RhSbSe [P213]; HSE; computed direct band gap 1.55 eV
rhombohedral HfNI (hafnium nitride iodide) [R-3m]; HSE; computed direct band gap 2.99 eV